Calculated properties

Crystal & Functional & Remark & Formation energy (E_form) [eV] \\
\hline
fourfold vacancy beside Al in polar HfO2 at Δμ(O) = −3 eV & HSE06 & Fermi level 2 eV below the conduction edge & 4.00 \\
vacancy (CN = 4 site) neighboring Al (Y2O3 host, Δμ(O) = −4 eV) & VASP (HSE06 single points, Freysoldt) & Fermi level 2 eV below the conduction edge & 3.56 \\
vacancy on a fourfold site next to Ti and La in ZrO2 at a relative chemical potential Δμ(O) of −4.15 eV & VASP (PBEsol, Makov-Payne) & Fermi level 2 eV below the conduction edge & 1.61 \\